Calculated properties

BN (space group F-43m), vacancy of B next to a vacancy of N, charge +2, spin 1, about C3v symmetry, nucleus: B with 4 N at 1.56 to 1.57 Å, 2.9 Å from the atom with the most spin, mean of 3 alike by r2SCAN on HSE06 geometries (remark: in a test radical the isotropic part was over 25% off the all-electron value) -> isotropic ¹¹B hyperfine coupling a -1.35 MHz, axial ¹¹B hyperfine coupling b (A∥ = a + 2b) 0.37 MHz
β-carborundum, point defect B_C, 3C polytype, charge 0, spin 1/2, about C1 symmetry, nucleus: B with 4 Si at 1.92 to 2.02 Å, part of the defect and with the most spin by PBEsol on HSE06 geometries -> isotropic ¹¹B hyperfine coupling a 10.4 MHz, axial ¹¹B hyperfine coupling b (A∥ = a + 2b) 16.7 MHz, quadrupole coupling eQVzz/h of ¹¹B 1.69 MHz, net spin on the atom (in its Voronoi cell) 0.244 electrons
Si2N2O (space group Cmc21), B on Si's site, charge 0, spin 1/2, about C1 symmetry, nucleus: B with 1 O at 1.45 Å and 3 N at 1.56 to 1.70 Å, part of the defect, 1.7 Å from the atom with the most spin by r2SCAN on HSE06 geometries (remark: in a test radical the isotropic part was over 25% off the all-electron value) -> isotropic ¹¹B hyperfine coupling a -13.1 MHz, axial ¹¹B hyperfine coupling b (A∥ = a + 2b) 1.27 MHz
baddeleyite-type hafnium(IV) oxide, point defect B_i, charge -2, spin 1/2, about C1 symmetry, nucleus: B with 1 O at 1.48 Å and 5 Hf at 2.26 to 2.83 Å, part of the defect and with the most spin by DD-PBE0 on HSE06 geometries (remark: this charge is never the stable one) -> isotropic ¹¹B hyperfine coupling a 22.4 MHz, axial ¹¹B hyperfine coupling b (A∥ = a + 2b) 27.3 MHz, quadrupole coupling eQVzz/h of ¹¹B -2.37 MHz, net spin on the atom (in its Voronoi cell) 0.441 electrons
low quartz (silicon(IV) oxide), B_Si–V_O center, charge 0, spin 1/2, about C1 symmetry, nucleus: B with 3 O at 1.36 to 1.37 Å, part of the defect, 3.6 Å from the atom with the most spin by HSE06 (remark: in a test radical the isotropic part was over 25% off the all-electron value) -> isotropic ¹¹B hyperfine coupling a -0.70 MHz, axial ¹¹B hyperfine coupling b (A∥ = a + 2b) 0.86 MHz
zincblende Si0.5Ge0.5, point defect B_i, an ordered alloy, charge 0, spin 1/2, about Cs symmetry, nucleus: B with 2 Si at 1.95 to 1.96 Å and 1 Ge at 1.98 Å, part of the defect, 1.98 Å from the atom with the most spin by HSE06 (remark: this charge is never the stable one; rough, as it's sensitive to the k-mesh; in a test radical the isotropic part was over 25% off the all-electron value) -> isotropic ¹¹B hyperfine coupling a 0.41 MHz, axial ¹¹B hyperfine coupling b (A∥ = a + 2b) 1.60 MHz
elemental silicon (Si), B_Si–Ga_Si center, charge -1, spin 1/2, about C3v symmetry, nucleus: B with 3 Si at 2.05 Å and 1 Ga at 2.32 Å, part of the defect and with the most spin by DD-PBE0 on HSE06 geometries (remark: probably depends on the cell's size) -> isotropic ¹¹B hyperfine coupling a 13.0 MHz, axial ¹¹B hyperfine coupling b (A∥ = a + 2b) 10.9 MHz, quadrupole coupling eQVzz/h of ¹¹B 0.98 MHz, net spin on the atom (in its Voronoi cell) 0.177 electrons
β-Si3N4 (space group P63/m), B on Si's site next to C on N's site, charge -1, spin 1/2, on the N site with 3 Si at a mean 1.73 Å, about Cs symmetry, nucleus: B with 3 N at 1.62 Å and 1 C at 1.64 Å, part of the defect, 1.64 Å from the atom with the most spin by PBEsol on HSE06 geometries -> isotropic ¹¹B hyperfine coupling a -19.4 MHz, axial ¹¹B hyperfine coupling b (A∥ = a + 2b) 1.47 MHz, quadrupole coupling eQVzz/h of ¹¹B -1.12 MHz, net spin on the atom (in its Voronoi cell) 0.001 electrons
C (space group Fd-3m), B on C's site next to a vacancy of C, charge 0, spin 1/2, about Cs symmetry, nucleus: B with 3 C at 1.55 Å, part of the defect, 2.69 Å from the atom with the most spin by PBEsol on HSE06 geometries (remark: may be spin-contaminated) -> isotropic ¹¹B hyperfine coupling a -2.56 MHz, axial ¹¹B hyperfine coupling b (A∥ = a + 2b) -0.24 MHz, quadrupole coupling eQVzz/h of ¹¹B 4.67 MHz, net spin on the atom (in its Voronoi cell) -0.006 electrons
aluminium nitride (AlN), point defect B_Al, charge +1, spin 1/2, about Cs symmetry, nucleus: B with 3 N at 1.53 Å, part of the defect, 2.7 Å from the atom with the most spin by HSE06 (remark: in a test radical the isotropic part was over 25% off the all-electron value) -> isotropic ¹¹B hyperfine coupling a -0.32 MHz, axial ¹¹B hyperfine coupling b (A∥ = a + 2b) 0.76 MHz
hexagonal germanium(IV) oxide, point defect B_Ge, charge 0, spin 1/2, about C1 symmetry, nucleus: B with 3 O at 1.37 to 1.38 Å, part of the defect, 2.53 Å from the atom with the most spin by DD-PBE0 on HSE06 geometries -> isotropic ¹¹B hyperfine coupling a -0.15 MHz, axial ¹¹B hyperfine coupling b (A∥ = a + 2b) 1.29 MHz, quadrupole coupling eQVzz/h of ¹¹B 3.44 MHz, net spin on the atom (in its Voronoi cell) -0.002 electrons